DFT results

According to rev-vdW-DF2, Al(CH₃CH(CH₂)CH₃)Cl* → AlCl* + CH₃CH(CH₂)CH₃* on the Al/Sc-terminated Al₃Sc(111) surface has a Al-C distance in the transition state (breaking bond) of 2.62 Å, a magnitude of the transition state's imaginary frequency (rigid slab) of 91 cm-1, a net Bader charge on the adsorbate in the transition state of -1.01 e and a zero-point correction to the forward barrier of -0.03 eV.